DFT results

r²SCAN run on VAu (space group P2₁/m, No. 11) finished: minimum Au–neighbor distance d_min = 2.751 Å
r²SCAN run on AuNiS₂ (space group C2/c, No. 15) finished: minimum Au–neighbor distance d_min = 2.338 Å